DFT results

DD-PBE0 predicts that F-doped amorphous Ga-Zn-O (one F_O, Ga:Zn = 1:5) (EF = EC, with ½F2 and ½O2 as reference states) (remark: a learned potential made the glass; not checked against measurements) has a formation energy spread (1σ) over sites at charge +1 of 0.32 eV. DFT-HSE06 gives V_O containing one H in amorphous In_2Ga_1Zn_3O_x (EF = EC, with ½O2 and ½H2 as reference states) (remark: a learned potential made the glass; not checked against measurements; some of its traps are shallow in r2SCAN, and may ionise in a larger cell) a formation energy spread (1σ) over sites at charge -1 of 0.57 eV. DD-PBE0 gives N on O's site in amorphous In-Zn oxide (In:Zn = 1:5) (Fermi level at the conduction band minimum, against ½N2 and ½O2) (remark: a learned potential made the glass; not checked against measurements, and a related check on crystals missed; a single hole may be bound too weakly) a formation energy spread (1σ) over sites at charge 0 of 0.13 eV. HISS gives missing oxygen atom in amorphous Ga-Zn oxide with an Ga-to-Zn atomic ratio of 1:2 (EF − E_CBM = 0, Δμ = 0 with respect to ½O2) (remark: a learned potential made the glass; not checked against measurements) a formation energy spread (1σ) over sites at charge +2 of 0.60 eV and a formation energy spread (1σ) over sites at charge 0 of 0.38 eV. HISS gives O interstitial defect in amorphous InGaZnO4, cooling rate = 270 K/ps (EF − E_CBM = 0, Δμ = 0 with respect to ½O2) (remark: a learned potential made the glass; not checked against measurements, and a related check on crystals missed) a formation energy spread (1σ) over sites at charge 0 of 0.24 eV and a formation energy spread (1σ) over sites at charge -2 of 0.42 eV. HISS gives interstitial H in amorphous In-Zn-O with an In/Zn atomic ratio of 2/1 (EF − E_CBM = 0, Δμ = 0 with respect to ½H2) (remark: a learned potential made the glass; not checked against measurements) a formation energy spread (1σ) over sites at charge +1 of 0.27 eV. HSE06 (relaxed in HSE06) gives N on O's site in amorphous In2O3 (Fermi level at the conduction band minimum, against ½N2 and ½O2) (remark: a learned potential made the glass; not checked against measurements, and a related check on crystals missed) a formation energy spread (1σ) over sites at charge +1 of 0.45 eV, a formation energy spread (1σ) over sites at charge 0 of 0.27 eV and a formation energy spread (1σ) over sites at charge -1 of 0.25 eV. DD-PBE0 gives O at an interstitial site in amorphous In-Ga-Zn oxide (In:Ga:Zn = 3:1:2 at. ratio) (EF − E_CBM = 0, Δμ = 0 with respect to ½O2) (remark: a learned potential made the glass; not checked against measurements, and a related check on crystals missed) a formation energy spread (1σ) over sites at charge 0 of 0.25 eV and a formation energy spread (1σ) over sites at charge -2 of 0.27 eV.